Computed values

amorphous SiO2 with 4.1 OH/nm², MoOF4 adsorbed on a full inhibitor layer of (dimethylamino)trimethylsilane (bound by SiMe3(NMe2) + H* → SiC3H9* + C2H7N; 2.8 per nm²), less one molecule per cell,, supercell area of 1.45 nm²
functional: transition-state theory on r2SCAN+rVV10
remark: not checked against measurements; one patch of a glass that a learned potential made; the slab has a lower form; with estimated vibrations
Arrhenius activation energy of molecular desorption (400 °C): 0.81 eV
log10 of the prefactor of molecular desorption in s⁻¹ (400 °C): 17.1
log10 of the rate constant of molecular desorption in s⁻¹ (250 °C): 9.3
log10 of the rate constant of molecular desorption in s⁻¹ (400 °C): 11.0
log10 of the rate constant of molecular desorption in s⁻¹ (550 °C): 12.1